Simulation summary

TiN on In2AsP(110) by r²SCAN with HSE06 band edges (remark: this method failed a lab check: a barrier's change between two contacts on one III–V crystal; this method failed a lab check: a barrier's change between two nitrides or other such compounds on Si or Ge) -> electron injection barrier -0.15 eV, hole injection barrier 0.90 eV